Calculated properties

compound, system, method, remark, oxygen-17 quadrupolar coupling C_Q [MHz]
low-density amorphous InGaZnO4 (5.24 g/cm³), "O atom (bonded to 2 Ga and 1 Zn at 1.81 to 1.97 Å), quenched sample no. 8, free of defects", r2SCAN with semicore states, "such values missed their lab check; a learned potential made the glass; the sign means little, as η is near 1", 4.38